Q: What does HSE06 give for CeMoO<sub>4</sub>Cl (P2<sub>1</sub>/c, No. 14)?
A: The calculated smallest direct band-gap energy E<sub>g</sub>,dir is 2.70 eV.

Q: What does r²SCAN+rVV10 give for YbSnBr<sub>4</sub> (P2/m, No. 10)?
A: The effective mass of electrons is 0.85 mₑ.